DFT results

According to PBEsol+D3, BiNaS2 (Cccm, orthorhombic) (remark: doubtful: it includes the strain energy of another functional's geometry) has a ΔE vs. I41/amd order of -12.04 meV atom⁻¹.

At the HSEsol level, LiSbSe2 (Cmme, orthorhombic) (remark: doubtful: it includes the strain energy of another functional's geometry) shows a ΔE vs. I41/amd order of 29.18 meV atom⁻¹.